Relaxed structures from a DFT study of one N2 molecule in amorphous CaMgSi2O6

They can include metastable forms, forms that only their symmetry keeps from distorting, and reference structures, such as a clean host or a free molecule. Many lattices were held, and may come from another functional. Learned potentials proposed many of the starting structures, and made any amorphous part.

A cell of the film with one added N2 (11 Ca, 11 Mg, 2 N, 66 O and 22 Si atoms), relaxed in r2SCAN+rVV10:
112
Lattice="11.3417 0.0583 -0.0008 0.0587 11.3937 -0.252 0.0014 -0.2526 11.0166" pbc="T T T"
Ca 4.447 11.009 -0.175
Si 7.036 3.889 0.248
O 0.456 4.914 0.398
O 3.714 2.099 0.499
O 3.263 9.109 0.458
Ca 9.763 6.094 0.676
Ca 11.145 1.51 0.904
O 7.458 6.777 0.944
Si 4.067 7.746 0.879
Ca 8.108 0.122 1.006
O 10.761 8.394 0.993
O 5.646 3.81 1.057
O 8.271 4.293 1.294
Si 4.426 2.968 1.722
O 5.409 8.282 1.825
O 3.133 6.978 1.926
Ca 1.403 9.039 1.866
O 9.149 1.918 1.962
Mg 1.51 4.4 2.006
O 0.081 11.078 2.055
Si 6.915 7.566 2.2
O 3.416 3.993 2.421
O 0.535 2.805 2.526
Si 8.591 3.275 2.544
N 2.612 0.211 2.638
O 4.986 1.667 2.567
O 7.965 8.702 2.611
Mg 9.901 8.495 2.754
O 10.062 6.485 2.908
O 7.045 0.031 2.97
O 7.183 3.27 3.361
N 2.531 0.95 3.466
O 6.453 6.671 3.531
Si 5.713 0.639 3.609
O 9.696 3.885 3.639
O 1.272 5.575 3.551
Mg 3.255 5.899 3.601
Si 10.964 11.297 3.592
O 0.416 8.123 3.744
Mg 4.826 8.856 3.717
Si 11.03 2.899 3.873
Si 11.345 6.593 3.891
O 9.815 10.189 3.87
Mg 7.88 10.092 3.997
O 4.936 10.783 3.979
O 10.365 1.43 4.32
O 3.573 7.666 4.663
O 0.8 11.106 4.695
Si 6.838 2.941 4.898
O 6.552 8.77 4.94
O 6.077 1.511 4.962
Si 6.729 7.126 5.116
O 0.452 3.245 5.218
O 3.407 5.028 5.413
Mg 9.321 4.928 5.455
O 10.931 6.233 5.451
O 5.84 4.007 5.588
O 7.979 6.333 5.715
Ca 0.16 9.231 5.731
O 8.169 3.056 5.779
O 7.765 11.007 5.831
Mg 5.772 10.535 5.89
Mg 0.416 1.401 6.077
Ca 1.334 5.015 6.245
O 5.509 6.758 6.152
Si 4.056 7.508 6.218
Si 4.383 4.156 6.323
O 3.716 2.658 6.419
O 9.377 8.784 6.474
O 4.432 9.107 6.624
Mg 8.883 1.448 6.674
Si 8.798 10.221 6.865
O 10.093 11.216 6.897
O 4.038 0.09 7.004
O 1.832 9.708 7.203
O 1.724 1.211 7.443
Si 3.279 1.498 7.436
O 3.122 6.982 7.422
Si 3.373 10.115 7.407
O 10.544 2.345 7.453
O 9.39 4.753 7.522
Ca 9.048 7.02 7.727
Ca 7.063 4.009 7.782
O 4.738 4.602 7.836
O 7.906 10.157 8.227
O 7.888 1.908 8.29
Si 10.323 3.683 8.31
O 0.427 4.354 8.657
Ca 0.213 0.049 8.864
O 3.765 1.782 8.969
Mg 3.743 5.797 9.004
O 3.612 10.102 8.982
O 7.262 7.792 9.107
Ca 2.081 8.387 9.264
Si 7.566 9.308 9.578
Si 8.652 1.903 9.701
O 9.602 3.292 9.743
O 1.94 6.216 9.714
O 10.174 7.151 9.686
O 0.203 9.462 9.863
O 6.974 4.611 9.99
Si 1.251 4.819 10.032
O 2.582 3.814 10.1
O 9.596 0.71 10.214
Si 2.783 2.193 10.204
Mg 6.539 6.489 10.305
O 1.424 1.373 10.351
Si 10.396 8.55 10.472
O 8.939 9.351 10.529
O 6.528 10.137 10.489
O 4.631 6.72 10.57
O 7.428 2.099 10.817

A cell of the film with one added N2 (11 Ca, 11 Mg, 2 N, 66 O and 22 Si atoms), relaxed in r2SCAN+rVV10:
112
Lattice="11.3417 0.0583 -0.0008 0.0587 11.3937 -0.252 0.0014 -0.2526 11.0166" pbc="T T T"
Ca 4.517 10.998 -0.143
Si 7.007 3.837 0.283
O 3.664 2.086 0.445
O 0.431 4.977 0.399
O 3.3 9.145 0.473
Ca 9.731 6.058 0.69
Ca 11.178 1.497 0.91
Si 4.096 7.778 0.901
Ca 8.121 0.053 1.02
O 7.452 6.763 0.968
O 10.812 8.348 1.009
O 5.628 3.692 1.093
O 8.236 4.248 1.336
Si 4.335 2.928 1.714
O 5.432 8.311 1.834
Ca 1.444 8.978 1.898
O 9.149 1.856 1.964
Mg 1.497 4.441 1.981
O 3.149 7.05 1.974
O 0.362 11.099 2.027
Si 6.924 7.58 2.213
O 3.38 4.015 2.385
O 0.529 2.85 2.483
O 4.756 1.603 2.607
Si 8.571 3.202 2.562
O 7.983 8.713 2.604
Mg 9.914 8.472 2.748
O 6.903 0.013 2.921
O 10.036 6.456 2.932
O 7.153 3.147 3.363
Si 11.099 11.293 3.515
Si 5.574 0.601 3.6
O 1.264 5.578 3.553
Mg 3.229 5.956 3.639
O 6.444 6.71 3.552
O 9.668 3.829 3.655
Mg 4.831 8.849 3.741
O 9.854 10.26 3.661
Si 11.054 2.895 3.843
O 0.395 8.091 3.763
Si 11.319 6.564 3.913
Mg 7.917 10.144 3.955
O 4.816 10.758 3.992
O 10.447 1.401 4.253
O 3.571 7.721 4.736
O 0.866 11.076 4.678
Si 6.782 2.875 4.905
O 6.579 8.819 4.941
O 6.008 1.441 4.972
Si 6.752 7.174 5.131
O 0.466 3.217 5.195
O 3.403 5.11 5.433
Mg 9.291 4.898 5.457
O 10.919 6.177 5.47
O 5.782 3.959 5.565
O 7.993 6.351 5.711
Ca 0.272 9.221 5.71
O 8.109 3.025 5.789
O 7.839 11.023 5.812
Mg 5.773 10.641 5.881
Mg 0.315 1.347 6.055
Ca 1.325 4.936 6.242
O 5.544 6.812 6.182
Si 4.342 4.173 6.314
Si 4.099 7.575 6.279
O 9.468 8.798 6.329
O 3.549 2.731 6.364
Mg 8.873 1.46 6.705
O 4.472 9.184 6.684
Si 8.888 10.208 6.802
O 3.859 0.149 6.902
O 10.155 11.246 6.856
O 1.832 9.678 7.239
O 1.587 1.223 7.437
Si 3.122 1.551 7.369
O 10.509 2.409 7.417
Si 3.347 10.173 7.411
O 9.348 4.774 7.549
O 3.207 7.045 7.507
Ca 9.149 7.051 7.668
Ca 7.056 4.065 7.784
O 4.723 4.592 7.828
N 6.022 0.322 8.191
O 8.094 10.027 8.218
O 7.958 1.992 8.322
Si 10.312 3.714 8.32
O 0.42 4.394 8.649
Ca 0.217 0.015 8.886
O 3.629 1.904 8.874
Mg 3.742 5.79 9.031
O 3.579 10.24 8.992
O 7.344 7.7 9.095
N 5.736 0.541 9.242
Ca 2.152 8.418 9.287
Si 7.664 9.209 9.572
Si 8.708 1.932 9.739
O 1.938 6.26 9.725
O 10.209 7.113 9.686
O 9.657 3.314 9.789
O 0.238 9.427 9.869
O 6.927 4.567 10.032
Si 1.225 4.875 10.036
O 2.557 3.87 10.143
O 9.617 0.701 10.218
Si 2.72 2.238 10.174
O 1.35 1.445 10.309
Mg 6.549 6.461 10.321
Si 10.457 8.497 10.485
O 6.585 10.003 10.467
O 4.639 6.726 10.601
O 8.996 9.294 10.566
O 7.462 2.071 10.836

A cell of the film with one added N2 (11 Ca, 11 Mg, 2 N, 66 O and 22 Si atoms), relaxed in r2SCAN+rVV10:
112
Lattice="11.3417 0.0583 -0.0008 0.0587 11.3937 -0.252 0.0014 -0.2526 11.0166" pbc="T T T"
Ca 4.513 11.087 -0.128
N 4.432 5.195 0.332
Si 7.109 3.755 0.392
O 0.333 5.328 0.404
O 3.719 2.076 0.554
O 3.221 9.312 0.567
Ca 9.615 6.114 0.739
Ca 11.248 1.146 0.938
Si 4.099 7.971 0.867
O 7.352 6.786 0.99
Ca 8.077 0.045 1.067
O 10.657 8.335 1.056
O 5.803 3.458 1.297
O 8.365 4.173 1.399
Si 4.363 2.906 1.837
Mg 1.457 4.356 1.773
O 5.419 8.478 1.818
O 3.199 7.103 1.885
Ca 1.375 8.814 1.895
O 9.234 1.747 1.972
Si 6.869 7.672 2.2
O 0.492 10.918 2.191
O 0.536 2.73 2.292
O 3.389 4.055 2.369
Si 8.73 3.103 2.611
O 7.956 8.778 2.567
O 4.64 1.648 2.83
Mg 9.861 8.412 2.843
O 6.818 0.049 2.951
O 9.895 6.395 3.004
O 7.317 3.042 3.408
O 1.183 5.488 3.353
O 6.364 6.818 3.529
Mg 3.121 5.936 3.56
Si 11.139 11.134 3.635
Si 5.536 0.639 3.716
O 9.833 3.689 3.723
Mg 4.78 8.943 3.729
O 9.821 10.204 3.678
Si 11.237 2.735 3.754
O 0.343 7.948 3.792
Si 11.258 6.409 3.883
Mg 7.908 10.203 3.935
O 4.788 10.814 4.128
O 10.542 1.292 4.243
O 3.45 7.818 4.659
Si 6.711 2.957 4.883
O 6.595 8.911 4.93
O 0.815 10.88 4.872
O 0.896 2.896 4.964
O 6.044 1.476 5.067
Si 6.725 7.269 5.091
O 5.563 4.042 5.174
O 10.95 5.947 5.446
Mg 9.191 4.914 5.529
O 3.248 5.206 5.457
O 8.006 6.518 5.663
Ca 0.614 8.905 5.794
O 7.923 11.078 5.783
O 7.918 3.23 5.904
Mg 5.854 10.654 5.908
Mg 0.332 1.26 6.095
O 5.47 6.907 6.08
Si 4.322 4.29 6.204
Si 4.04 7.688 6.175
Ca 1.241 4.548 6.277
O 3.562 2.85 6.502
O 9.783 8.987 6.507
Mg 8.847 1.615 6.606
O 4.454 9.288 6.553
Si 9.022 10.369 6.816
O 10.467 2.837 7.015
O 3.986 0.278 7.128
O 10.097 0.157 7.181
O 3.152 7.247 7.433
O 1.906 9.85 7.408
O 1.589 1.373 7.537
Si 3.15 1.658 7.508
Si 3.469 10.231 7.499
O 4.875 4.761 7.658
O 9.129 4.928 7.689
Ca 9.045 7.201 7.689
Ca 7.01 3.937 8
O 8.078 10.109 8.136
Si 10.208 3.848 8.245
O 7.936 1.843 8.304
O 0.314 4.488 8.632
Mg 3.865 6.024 8.779
Ca 0.292 -0.166 8.886
O 3.613 2.019 9.034
O 3.853 10.066 9.027
O 7.267 7.84 9.094
Ca 2.247 8.411 9.39
Si 7.626 9.362 9.521
O 2.12 6.03 9.626
Si 8.742 1.81 9.697
O 9.684 3.19 9.654
O 10.11 7.126 9.694
Si 1.116 4.862 10.045
O 0.269 9.331 9.965
O 9.688 0.623 10.204
O 6.959 4.562 10.198
Si 2.641 2.022 10.343
Mg 6.548 6.544 10.31
O 1.608 0.82 10.447
N 4.205 4.448 10.374
O 4.652 7.164 10.438
O 6.599 10.246 10.387
O 1.91 3.46 10.524
Si 10.384 8.483 10.517
O 8.966 9.361 10.521
O 7.538 2.025 10.827

A cell of the film with one added N2 (11 Ca, 11 Mg, 2 N, 66 O and 22 Si atoms), relaxed in r2SCAN+rVV10:
112
Lattice="11.3417 0.0583 -0.0008 0.0587 11.3937 -0.252 0.0014 -0.2526 11.0166" pbc="T T T"
Ca 4.559 11.086 -0.105
Si 7.073 3.736 0.444
N 4.322 5.192 0.413
O 0.335 5.355 0.421
O 3.165 9.283 0.474
O 3.687 2.044 0.575
Ca 9.584 6.081 0.751
Si 4.156 8.048 0.821
Ca 8.15 11.39 0.812
Ca 11.225 1.141 0.953
O 7.338 6.856 1.045
O 10.598 8.302 1.028
O 5.766 3.412 1.34
O 8.315 4.158 1.466
O 5.492 8.727 1.599
Mg 1.445 4.312 1.767
Ca 1.311 8.821 1.786
Si 4.334 2.833 1.88
O 9.219 1.725 1.984
O 3.444 7.331 2.111
Si 6.859 7.891 2.139
O 0.538 10.91 2.186
O 0.5 2.727 2.3
O 3.368 3.991 2.419
O 7.998 8.927 2.511
Si 8.69 3.057 2.652
O 4.598 1.522 2.823
Mg 9.864 8.402 2.841
O 6.873 0.084 2.951
O 9.891 6.384 2.99
O 1.195 5.497 3.3
O 7.285 2.96 3.451
O 6.188 7.232 3.522
Mg 4.489 8.723 3.5
Mg 3.096 5.919 3.62
Si 11.202 11.118 3.643
Si 5.532 0.522 3.703
O 0.359 7.933 3.737
O 9.903 10.172 3.701
Si 11.219 2.716 3.768
O 9.796 3.649 3.763
Si 11.262 6.398 3.857
Mg 8.001 10.273 3.958
O 4.898 10.583 4.05
O 10.562 1.26 4.239
O 3.291 7.877 4.804
Si 6.644 2.865 4.914
O 0.887 10.892 4.872
O 0.887 2.887 4.967
O 5.961 1.378 5.078
O 5.481 3.954 5.145
Si 6.777 7.364 5.107
O 7.011 8.957 5.216
O 10.961 5.917 5.415
Mg 9.186 4.841 5.53
O 3.229 5.228 5.488
O 7.969 6.404 5.545
Ca 0.756 8.875 5.733
O 8.046 11.196 5.765
O 7.831 3.177 5.948
Mg 5.979 10.556 5.886
O 5.471 6.981 6.016
Mg 0.321 1.244 6.115
Si 4.299 4.292 6.215
Si 4.057 7.754 6.232
Ca 1.226 4.508 6.311
O 9.92 9.023 6.507
Mg 8.842 1.619 6.642
O 3.463 2.91 6.559
O 4.522 9.333 6.607
Si 9.107 10.39 6.778
O 10.435 2.9 6.993
O 3.938 0.33 7.106
O 10.157 0.199 7.21
O 1.948 9.846 7.405
Si 3.099 1.681 7.538
O 3.238 7.274 7.516
Si 3.499 10.284 7.508
O 1.538 1.397 7.585
O 4.908 4.772 7.645
Ca 9.026 7.234 7.604
O 9.095 4.952 7.702
Ca 7.008 3.923 8.047
O 8.114 10.076 8.057
O 7.931 1.833 8.338
Si 10.181 3.877 8.256
Ca 0.36 11.187 8.65
O 0.298 4.494 8.652
Mg 3.896 5.998 8.81
O 3.855 10.148 9.044
O 3.582 2.03 9.06
O 7.248 7.848 9.067
Ca 2.271 8.418 9.346
Si 7.637 9.375 9.457
O 2.137 6.009 9.642
Si 8.734 1.812 9.727
O 9.663 3.207 9.664
O 10.064 7.094 9.652
O 0.281 9.271 9.977
Si 1.108 4.861 10.06
O 9.684 0.627 10.228
O 6.93 4.569 10.269
Mg 6.587 6.557 10.328
O 6.628 10.292 10.309
Si 2.61 2.007 10.367
N 4.217 4.43 10.444
O 4.666 7.12 10.445
O 1.567 0.818 10.465
Si 10.36 8.442 10.48
O 8.97 9.357 10.462
O 1.887 3.453 10.564
O 7.527 2.027 10.854

A cell of the film with one added N2 (11 Ca, 11 Mg, 2 N, 66 O and 22 Si atoms), relaxed in r2SCAN+rVV10:
112
Lattice="11.3417 0.0583 -0.0008 0.0587 11.3937 -0.252 0.0014 -0.2526 11.0166" pbc="T T T"
Ca 4.57 10.981 -0.129
O 3.658 1.796 0.238
Si 6.946 3.711 0.254
O 3.196 9.134 0.305
O 0.383 4.986 0.377
Ca 9.662 6.01 0.675
Ca 11.092 1.345 0.774
Ca 8.174 11.336 0.788
Si 4.127 7.941 0.888
O 5.566 3.36 1.007
O 7.452 6.931 1.01
O 10.697 8.268 0.96
O 8.142 4.185 1.32
O 5.501 8.7 1.525
Si 4.268 2.552 1.565
Ca 1.335 8.962 1.712
O 9.081 1.802 1.887
Mg 1.464 4.222 1.889
O 0.245 10.983 1.979
Si 6.937 7.993 2.066
O 3.207 3.5 2.211
O 0.325 2.737 2.272
O 3.362 7.55 2.288
O 4.725 1.191 2.403
O 8.079 9.052 2.397
Si 8.507 3.122 2.538
N 5.652 5.229 2.646
Mg 9.916 8.398 2.748
O 9.946 6.397 2.91
O 7.053 0.114 3.023
N 4.65 5.358 3.106
O 7.085 3.086 3.334
O 1.232 5.474 3.339
O 6.312 7.46 3.526
Si 11.115 11.183 3.513
Si 5.612 0.481 3.592
Mg 4.546 8.722 3.563
Si 10.999 2.716 3.704
O 9.614 3.689 3.669
O 0.459 7.9 3.702
Si 11.276 6.388 3.833
O 9.996 10.061 3.834
Mg 2.886 6.327 3.937
Mg 8.069 10.259 3.992
O 5.022 10.552 4.016
O 10.346 1.251 4.19
O 0.958 11.045 4.603
O 5.806 1.486 4.906
O 0.677 2.9 4.888
Si 6.586 2.919 4.855
O 3.409 7.943 4.999
Si 6.871 7.411 5.12
O 7.13 8.984 5.319
O 5.548 4.042 5.384
O 10.935 5.892 5.37
Mg 9.179 4.815 5.474
O 8.036 6.397 5.482
O 3.164 5.301 5.63
Ca 0.548 9.099 5.602
O 7.871 3.122 5.798
O 8.011 11.23 5.772
Mg 5.992 10.566 5.899
Mg 0.285 1.244 6.004
O 5.587 6.961 6.032
O 3.389 2.872 6.331
Si 4.216 4.301 6.298
Ca 1.158 4.432 6.277
Si 4.207 7.738 6.416
O 9.828 8.981 6.545
Mg 8.86 1.599 6.557
O 4.668 9.317 6.787
Si 9.042 10.368 6.786
O 3.972 0.26 6.884
O 10.46 2.82 7.015
O 10.174 0.121 7.123
O 1.983 9.737 7.203
Si 3.121 1.611 7.299
O 1.58 1.259 7.383
Si 3.481 10.296 7.431
O 9.113 4.892 7.643
Ca 9.028 7.167 7.609
O 4.724 4.635 7.798
O 3.518 7.22 7.752
Ca 6.938 3.938 7.879
O 8.044 10.092 8.066
O 7.907 1.865 8.219
Si 10.186 3.826 8.25
O 0.318 4.433 8.639
Ca 0.333 -0.149 8.829
O 3.645 1.973 8.786
O 3.596 10.398 9.012
Mg 3.774 5.783 9.094
O 7.215 7.795 9.07
Ca 2.212 8.422 9.229
Si 7.627 9.319 9.448
Si 8.667 1.795 9.629
O 9.623 3.178 9.648
O 10.109 7.055 9.627
O 1.943 6.215 9.702
O 0.258 9.321 9.895
Si 1.18 4.85 10.015
O 9.592 0.586 10.118
Si 2.676 2.143 10.075
O 6.824 4.56 10.104
O 1.297 1.366 10.202
O 2.465 3.776 10.152
O 6.621 10.212 10.324
Mg 6.552 6.493 10.355
Si 10.393 8.428 10.423
O 8.977 9.297 10.425
O 7.446 2.001 10.723
O 4.613 6.642 10.766

A cell of the film with one added N2 (11 Ca, 11 Mg, 2 N, 66 O and 22 Si atoms), relaxed in r2SCAN+rVV10:
112
Lattice="11.3417 0.0583 -0.0008 0.0587 11.3937 -0.252 0.0014 -0.2526 11.0166" pbc="T T T"
Ca 4.441 11.036 -0.206
O 0.392 5.313 0.369
Si 7.16 3.842 0.453
O 3.22 9.172 0.455
O 3.705 2.104 0.598
Ca 9.649 6.087 0.73
Si 4.101 7.845 0.838
Ca 11.212 1.141 1.014
O 7.431 6.829 1.011
O 10.657 8.34 1.047
Ca 8.038 0.061 1.075
O 5.779 3.661 1.281
O 8.399 4.195 1.492
Si 4.373 3.016 1.82
Mg 1.456 4.407 1.795
O 5.399 8.437 1.786
O 3.184 7.023 1.866
Ca 1.392 8.764 1.887
O 9.215 1.739 2.021
Si 6.884 7.708 2.195
O 0.534 10.886 2.215
O 0.526 2.777 2.308
O 3.375 4.145 2.337
O 7.938 8.849 2.557
Si 8.727 3.092 2.678
O 4.697 1.789 2.844
Mg 9.845 8.435 2.826
O 6.808 0.087 2.955
O 9.881 6.413 3.003
O 7.299 3.018 3.444
O 1.155 5.501 3.386
O 6.393 6.849 3.521
Mg 3.114 5.917 3.556
Si 5.507 0.676 3.682
Mg 4.767 8.951 3.695
O 9.83 10.22 3.692
Si 11.167 11.126 3.65
Si 11.256 2.756 3.783
O 9.825 3.679 3.794
O 0.324 7.968 3.794
Si 11.231 6.432 3.899
Mg 7.91 10.25 3.943
O 4.725 10.84 4.028
O 10.586 1.294 4.23
O 3.434 7.785 4.589
Si 6.662 2.932 4.909
O 6.578 8.956 4.913
O 0.816 10.884 4.908
O 0.913 2.909 4.996
O 6.001 1.442 5.092
O 5.489 4 5.141
Si 6.723 7.312 5.081
Mg 9.159 4.925 5.549
O 3.218 5.196 5.461
O 10.915 5.985 5.465
O 7.99 6.549 5.67
Ca 0.537 8.914 5.806
Mg 5.786 10.714 5.845
O 7.896 11.114 5.797
O 7.846 3.229 5.949
O 5.451 6.94 6.037
Mg 0.298 1.269 6.115
Si 4.006 7.683 6.113
Si 4.306 4.307 6.216
Ca 1.218 4.593 6.289
O 4.383 9.299 6.44
O 9.72 9.001 6.511
Mg 8.803 1.628 6.654
O 3.559 2.894 6.666
Si 8.983 10.393 6.831
O 10.426 2.847 7.008
O 3.91 0.255 7.061
O 10.071 0.169 7.201
O 3.133 7.265 7.392
O 1.844 9.853 7.408
Si 3.418 10.196 7.441
Si 3.104 1.617 7.542
O 1.534 1.392 7.575
O 4.924 4.879 7.6
O 9.105 4.933 7.696
Ca 9.01 7.208 7.693
Ca 7.006 3.947 8.053
Si 10.193 3.859 8.244
O 8.058 10.158 8.164
O 7.919 1.862 8.363
O 0.295 4.517 8.603
Mg 3.919 6.101 8.774
Ca 0.244 -0.15 8.921
O 3.855 9.967 8.947
O 3.577 1.741 9.102
O 7.228 7.876 9.079
Ca 2.164 8.387 9.337
Si 7.592 9.389 9.527
O 2.159 5.993 9.569
O 9.713 3.193 9.666
N 4.928 3.674 9.703
O 10.053 7.118 9.707
Si 8.732 1.842 9.751
O 0.208 9.32 9.919
Si 1.153 4.831 9.999
O 7.171 4.646 10.247
O 9.658 0.641 10.264
Mg 6.633 6.554 10.333
Si 2.602 1.936 10.395
O 1.91 3.393 10.383
N 4.275 4.3 10.356
O 6.558 10.266 10.393
O 4.711 6.929 10.486
Si 10.338 8.482 10.516
O 8.922 9.363 10.54
O 1.58 0.734 10.563
O 7.537 2.093 10.89

A cell of the film with one added N2 (11 Ca, 11 Mg, 2 N, 66 O and 22 Si atoms), relaxed in r2SCAN+rVV10:
112
Lattice="11.3417 0.0583 -0.0008 0.0587 11.3937 -0.252 0.0014 -0.2526 11.0166" pbc="T T T"
N 3.988 5.129 0.004
Si 6.99 3.816 0.321
O 0.475 4.831 0.31
O 3.466 2.339 0.545
O 3.35 9.452 0.521
Ca 9.761 5.99 0.684
N 3.204 5.267 0.784
Ca 11.156 1.482 0.942
O 7.502 6.783 0.941
Si 4.265 8.154 0.857
O 10.915 8.422 0.969
Ca 8.097 0.058 1.053
O 5.646 3.613 1.189
O 8.231 4.225 1.36
O 5.674 8.598 1.666
Si 4.351 2.865 1.832
O 9.138 1.841 2.004
Mg 1.558 4.35 1.99
Ca 1.535 9.122 1.961
O 3.496 7.438 2.109
Si 7.004 7.679 2.144
O 0.354 11.131 2.084
O 4.779 1.394 2.433
O 0.511 2.841 2.515
Si 8.555 3.183 2.599
O 8.13 8.697 2.62
O 3.498 3.888 2.718
Mg 10.035 8.486 2.728
O 7.02 11.347 2.734
O 10.146 6.451 2.863
O 7.129 3.128 3.381
O 1.378 5.637 3.414
O 6.333 6.838 3.437
Si 5.555 0.473 3.547
Mg 4.73 8.699 3.567
Si 11.129 11.317 3.587
O 9.656 3.82 3.692
Mg 3.311 5.929 3.682
O 0.465 8.106 3.759
O 9.933 10.235 3.769
Si 11.056 2.897 3.89
Si 0.078 6.507 3.854
O 4.771 10.637 3.906
Mg 7.984 10.104 3.982
O 10.451 1.412 4.318
O 3.531 7.658 4.736
O 0.928 11.119 4.722
O 5.872 1.401 4.894
Si 6.718 2.798 4.906
O 6.597 8.84 4.895
Si 6.745 7.21 5.033
O 0.52 3.234 5.208
Mg 9.282 4.967 5.388
O 10.994 6.132 5.39
O 3.375 5.059 5.51
O 8.029 6.424 5.532
O 5.767 3.92 5.585
Ca 0.271 9.232 5.718
O 8.034 2.894 5.797
Mg 5.757 10.528 5.763
O 7.815 11.003 5.824
Mg 0.403 1.384 6.116
O 5.565 6.783 6.097
Si 4.12 7.543 6.236
Ca 1.317 4.946 6.346
Si 4.361 4.167 6.381
O 9.464 8.773 6.373
O 3.66 2.699 6.582
O 4.513 9.136 6.594
Mg 8.858 1.396 6.683
Si 8.889 10.2 6.805
O 10.17 11.224 6.821
O 4.016 0.1 6.976
O 1.885 9.691 7.217
O 10.467 2.419 7.384
Si 3.429 10.094 7.39
O 1.685 1.219 7.529
Si 3.25 1.46 7.507
O 9.156 4.755 7.453
O 3.223 7.077 7.482
Ca 9.01 7.051 7.693
Ca 6.988 3.876 7.844
O 4.786 4.658 7.866
Si 10.153 3.734 8.237
O 8.119 10.097 8.224
O 7.858 1.791 8.319
O 0.167 4.559 8.542
Ca 0.186 -0.06 8.874
Mg 3.821 5.938 8.963
O 3.705 10.039 8.951
O 3.762 1.588 9.079
O 7.27 7.812 9.091
Ca 2.148 8.395 9.286
O 2.229 3.567 9.641
O 1.952 6.135 9.62
Si 7.629 9.319 9.563
Si 8.63 1.856 9.72
O 9.494 3.306 9.691
O 10.07 7.051 9.748
O 0.146 9.317 9.682
Si 1.134 4.784 9.873
O 6.852 4.572 10.094
O 9.617 0.708 10.245
Si 2.626 2.091 10.158
Mg 6.566 6.516 10.31
O 1.407 1.103 10.395
O 6.592 10.234 10.386
O 4.671 7.114 10.497
Si 10.401 8.468 10.466
O 8.951 9.297 10.595
Ca 4.536 11.014 10.65
O 7.41 2.05 10.838

A cell of the film with one added N2 (11 Ca, 11 Mg, 2 N, 66 O and 22 Si atoms), relaxed in r2SCAN+rVV10:
112
Lattice="11.9665 0.1064 -0.1152 0.1009 10.9132 -0.0262 -0.1137 -0.0254 11.558" pbc="T T T"
Ca 3.438 1.036 0.126
Ca 7.056 3.721 0.141
O 10.804 7.53 0.06
O 8.964 1.519 0.318
Si 10.331 8.949 0.66
O 2.088 6.437 0.774
O 5.431 2.108 1.101
O 8.787 5.101 1.136
Si 5.104 8.878 1.139
Si 1.136 9.745 1.193
O 3.114 3.252 1.269
O 4.395 10.303 1.434
O 11.532 9.646 1.508
O 1.591 0.297 1.587
O 4.292 7.599 1.639
O 5.549 4.68 1.697
O 9.112 8.735 1.713
Si 4.651 3.356 1.818
Mg 5.943 0.464 1.911
O 6.524 9.151 1.922
Si 9.046 1.473 1.972
Si 2.737 7.198 2.036
O 1.983 8.696 2.16
O 7.934 0.246 2.318
O 8.299 2.881 2.376
Ca 1.263 2.296 2.525
Si 7.98 9.498 2.543
Si 8.963 4.418 2.57
O 10.422 1.229 2.683
O 10.544 4.255 2.984
O 2.626 6.46 3.419
O 4.738 3.211 3.487
Ca 3.079 10.169 3.644
Mg 6.083 4.898 3.671
O 5.38 0.65 3.797
O 8.176 5.054 3.841
N 10.504 7.381 3.809
N 11.605 7.529 3.811
O 7.894 9.244 4.104
O 2.885 1.541 4.198
Si 4.458 1.855 4.356
O 5.9 6.65 4.365
O 0.347 2.731 4.464
Si 11.023 3.771 4.481
O 4.689 8.965 4.614
Mg 6.266 10.112 4.835
Ca 10.679 0.82 4.93
Mg 2.022 7.206 5.038
Ca 8.02 7.132 5.055
O 9.862 2.993 5.297
O 11.444 5.123 5.3
Si 5.01 7.55 5.325
O 1.998 9.083 5.33
O 6.34 4.164 5.519
O 0.826 0.526 5.794
Mg 8.28 3.961 5.827
O 4.772 2.112 5.924
Mg 1.783 2.181 5.855
O 11.459 9.521 5.873
O 3.753 6.784 6.044
O 1.919 4.181 6.293
Si 1.033 9.934 6.296
O 9.364 8.059 6.448
O 6.102 7.993 6.549
Si 5.913 3.068 6.608
Si 0.625 5.108 6.56
O 9.374 10.831 6.553
O 1.059 6.645 6.695
O 6.333 10.586 6.693
Si 10.123 9.424 6.849
Mg 3.561 5.014 6.869
O 7.301 2.417 7.099
O 8.719 5.083 7.416
Si 5.758 9.303 7.498
Mg 7.76 0.561 7.578
O 4.987 3.832 7.739
O 2.351 1.834 7.764
O 11.776 4.773 7.819
O 4.191 9.336 7.845
O 1.494 9.808 7.87
Ca 10.385 6.908 8.043
Ca 2.616 7.713 8.072
O 10.663 9.152 8.35
Mg 3.098 0.04 8.544
O 11.723 1.891 8.666
O 6.419 5.817 8.685
Ca 9.737 2.959 8.756
O 3.733 5.745 8.763
Si 7.992 5.407 8.863
O 6.618 9.379 8.903
Si 1.335 2.043 9.007
Si 5.12 4.919 9.014
O 8.681 0.891 9.319
Ca 11.93 10.564 9.441
Si 0.314 4.746 9.512
O 8.826 6.585 9.583
O 1.489 3.589 9.709
O 0.982 6.206 9.706
O 8.103 4.099 9.825
O 4.608 0.129 9.973
O 1.852 0.902 10.047
Si 5.885 9.988 10.227
O 10.973 4.613 10.275
O 5.073 4.202 10.431
Si 8.534 0.293 10.786
Ca 3.008 4.904 11.048
O 5.349 8.719 11.118
O 9.735 10.018 11.079
O 7.103 10.703 11.108
Mg 9.645 5.807 11.181
O 1.092 9.199 11.214
Mg 0.627 7.28 11.263
